We ran DD-PBE0 on HSE06 geometries on the scandium-tantalum pair (Sc(Hf)–Ta(Hf)) in polar orthorhombic HfO₂ (Pca2₁) (q = -1, S = 1/2, approximately C1 symmetry) (remark: the electron may be partly the host's own) and found that its net spin on all the Hf atoms is 0.06 electrons, its net spin on all the O atoms is 0.23 electrons, its net spin on all the Sc atoms is 0.00 electrons and its net spin on all the Ta atoms is 0.70 electrons.
We ran r²SCAN ΔSCF on an In atom (with a share of the trapped electrons; neighbours O at 2.05, 2.19 and 2.27 Å; nearest metal In at 2.91 Å; 1.8 Å from the defect) at an O vacancy with one H 2.5 Å away (charge -1; as H on metal; the missing O was bonded to 2 In, 1 Ga and 1 Zn; the metals nearest to the vacant site are In at 1.8 Å, In at 1.9 Å, Ga at 2.3 Å, Zn at 2.5 Å and Zn at 3.7 Å) in amorphous mixed oxide of indium, gallium and zinc in the atomic proportions 1:3:2 (remark: not checked against measurements; a learned potential made the glass; metals trap two of the electrons, and in HSE06 such forms are almost never as stable as charge +1; without the cell's charged background, about 0.2 eV higher per unit of positive charge) and found that its core-level In 3d binding-energy shift (relative to its element's mean in the defect-free film) is -0.47 eV.
When V migration by the vacancy mechanism in Ti3SiC2 (P63/mmc) (on Si's site, paired with a vacancy of Si) is calculated with optB86b-vdW on r²SCAN geometries (remark: not checked against measurements; activation energies built on it missed their lab check), the migration barrier (within the (001) plane) is 0.89 eV and the top of the highest hop in which the guest moves (above the lowest guest-vacancy pair) is 0.89 eV.
We ran r²SCAN on one additional N atom incorporated in an amorphous Ti₃₅Al₁₅N₅₀ matrix (in one cell, at the most stable site, with nearby atoms Al 1.88, Ti 2.05, Ti 2.08, Ti 2.09, Ti 2.09 Å away) (remark: a learned potential made the glass) and found that its vibrational frequency of N in the fixed host (lowest of three modes) is 461 cm⁻¹, its vibrational frequency of N in the fixed host (middle of three modes) is 584 cm⁻¹ and its vibrational frequency of N in the fixed host (highest of three modes) is 689 cm⁻¹.
When an O atom (bonded to 4 In; 3.71 Å from the defect) at an O vacancy (charge +2; the missing O was bonded to 2 In and 1 Ga; nearest metals Ga at 2.1 Å, In at 2.2 Å, In at 2.3 Å, In at 3.2 Å and Zn at 3.3 Å) in amorphous mixed oxide of indium, gallium and zinc in the atomic proportions 3:1:1 is calculated with HSE06 on r²SCAN geometries (remark: such values missed their lab check; a learned potential made the glass; includes a lasting rearrangement of the glass), the quadrupole coupling C_Q of ¹⁷O is 3.20 MHz.
We ran r²SCAN on an O atom (bonded to 3 In; 1.83 Å from the defect) at interstitial H (charge +1; as a hydroxyl; nearest metals In at 2.5 Å, In at 2.6 Å, In at 2.7 Å, In at 2.8 Å and In at 3.0 Å) in amorphous form of In₂O₃ (remark: such values missed their lab check; a learned potential made the glass) and found that its quadrupole coupling C_Q of ¹⁷O is 3.69 MHz and its field-gradient asymmetry η is 0.38.
We ran HSE on a zinc substitutional on yttrium (Zn(Y)) in bixbyite Y₂O₃ (charge 0, spin 1/2, on the Y site with 6 O at a mean 2.28 Å, about C1 symmetry, nucleus: O with 1 Zn at 2.21 Å and 3 Y at 2.26 to 2.35 Å, 3.08 Å from the atom with the most spin, mean of 2 alike) (remark: a lower, rearranged state exists) and found that its isotropic ¹⁷O hyperfine coupling a is -3.39 MHz, its axial ¹⁷O hyperfine coupling b (A∥ = a + 2b) is -5.18 MHz, its quadrupole coupling eQVzz/h of ¹⁷O is -2.92 MHz, its field-gradient asymmetry η is 0.13, its net spin on the atom (in its Voronoi cell) is 0.029 electrons and its net s spin on the atom (in its PAW sphere) is 0.001 electrons.
When a ferroelectric Pca2_1 Hf₀.₅Zr₀.₅O₂(111) film sandwiched between Ru(0001) electrodes under short-circuit conditions (6 cation planes thick, ordered alloy, hcp Ru strained to fit the film, abrupt single-domain model, polarization counted from cubic fluorite, with Mo in place of the metal of the electrode's first plane at its top interface, polarized toward the top interface, planes counted from the interface that the polarization points away from) is calculated with r²SCAN+rVV10 (remark: not checked against measurements), the mean cation Bader charge in cation plane 1 is 2.56 e, the mean cation Bader charge in cation plane 2 is 2.67 e, the mean cation Bader charge in cation plane 3 is 2.67 e, the mean cation Bader charge in cation plane 4 is 2.67 e, the mean cation Bader charge in cation plane 5 is 2.67 e and the mean cation Bader charge in cation plane 6 is 2.39 e.
We ran ωB97X-D3(BJ) on the product complex of the gas-phase ligand exchange Ru(acac)2(CO)2 + SiH2I2 → Ru(acac)I(CO)2 + SiH2IOC(CH3)(CHC(CH3)(O)) (singlet; acac: acetylacetonate) and found that its entropy at 298 K and 1 bar relative to the separated reactants is -190.0 J/(mol K), its Ru-I distance (additional bond between the two reactants) is 2.75 Å, its Ru-I Mayer bond order (additional bond between the two reactants) is 0.56 and its total Hirshfeld charge on the first reactant's atoms is 0.19 e.
When the recoil ejection of TiO2 from the surface of TiN(100) after 1.4 per nm² N-to-2 O replacements on the bare surface (collective kick of the TiO₂ unit (shared ligands in) along the surface normal, outward, 4 Ti–N and 4 O–Ti bonds to the surface, Ti at −1.65 Å relative to the highest atom, 0.71 nm² cell, 0 K) is calculated with r²SCAN, the mean length of its Ti-N bonds to the surface (before the kick) is 2.28 Å, the mean length of its O-Ti bonds to the surface (before the kick) is 2.20 Å, the mean Ti-O bond length within the group (before the kick) is 1.94 Å, the total Bader charge of the group (before the kick) is -0.38 e, the Bader charge of the kicked Ti (before the kick) is 1.96 e and the mean Bader charge of the N bonded to it (before the kick) is -1.70 e.
We ran r²SCAN on an In-site vacancy near the interface of Al₂O₃ atop In-terminated InP(001) (d = 3.5 Å from interface 1 on the InP side, upper InP (001) face with cation termination contacting Al₂O₃, 4×P coordination) (remark: one site in one model; one charge is only metastable; the defect moves or rebonds away from this site; includes a wider rearrangement of the stack; the same calculation in HSE06 missed its lab check) and found that its transition level above valence band of InP (0/-1) is 1.18 eV.
When the reaction Ni(CH2CHCH2)(Cp)* → Ni(Cp)* + CH2CHCH2* on Ni/Si-terminated NiSi(111) precovered with 7.8 Ni per nm² (supercell area of 1.16 nm²) is calculated with rev-vdW-DF2 (remark: this method missed its lab check on clean surfaces' barriers; the barrier may be far too high, as the top wasn't joined to the reactant; a lower path, on which other bonds change too, may exist; no saddle, as the path falls straight to the products), the energy of the proposed path's top relative to the gas-phase reactant is -3.41 eV.